UIr2 (P63/mmc) was studied in DFT (r2SCAN), where its enthalpy of formation equals -0.62 eV/atom.
CrRuSbO7 (Cc) was studied in r2SCAN+U+rVV10, where its mean atomic volume equals 10.5 Å3/atom.
ScAl2N3 (Imm2) was studied in DFT (r2SCAN), where its enthalpy of formation equals -1.76 eV/atom.
Co12Pd4N3 (I4/mmm) was studied in DFT (r2SCAN), where its D_calc equals 9.29 g/cm3, its energy relative to competing phases equals 29 meV per atom, its cohesive energy equals 4.59 eV/atom and its density of states at the Fermi level equals 0.57 per eV per atom.
Mn3IrSn (P213) was studied in DFT (r2SCAN), where its mean atomic volume equals 16.5 Å3/atom.
The (20-21) surface plane of NbWFe4 (P63mc) was studied in DFT (r2SCAN), where its surface energy γ equals 2.83 J m-2.
Within DFT (r2SCAN), CsFe2P4 (Fddd) is found to have a D_calc of 4.58 g/cm3, an energy relative to competing phases of 334 meV per atom, a cohesive energy of 3.54 eV/atom and a density of states at the Fermi level of 0.48 per eV per atom.
NiScRhO5 (P-1) was studied in r2SCAN+U, where its maximum atomic magnetic moment μ_max equals 1.15 Bohr magnetons, its spontaneous magnetization equals 0.00 T and its magnitude of the spin polarization at the Fermi level equals 100 %.